Calculated properties

Al(CH₃)₂BrCl* dissociation to Al(CH₃)₂Cl* + Br* on the Al₃Sc(111) surface exposing both Al and Sc was studied in rev-vdW-DF2, where its Al-Br distance in the transition state (breaking bond) equals 2.81 Å, its magnitude of the transition state's imaginary frequency (rigid slab) equals 52 cm-1, its net Bader charge on the adsorbate in the transition state equals -0.82 e and its zero-point correction to the forward barrier equals 0.00 eV.
the reaction Al(CH3)Br* → Al(CH3)* + Br* on Al-terminated Al3Ti(110) was studied in rev-vdW-DF2, where its Al-Br distance in the transition state (breaking bond) equals 3.22 Å, its magnitude of the transition state's imaginary frequency (rigid slab) equals 39 cm-1, its net Bader charge on the adsorbate in the transition state equals -0.73 e and its zero-point correction to the forward barrier equals -0.01 eV.